AlAs, (10-10)-oriented film, approximately 14 Å thick, with Sb on the outermost As sites; PBE+D3(BJ); E<sub>vac</sub> − E<sub>CBM</sub>: 3.76 eV
LiBaTeF (P4/nmm, #129), (100) slab, 8.9 Å slab; PBE; E<sub>vac</sub> − E<sub>CBM</sub>: 1.88 eV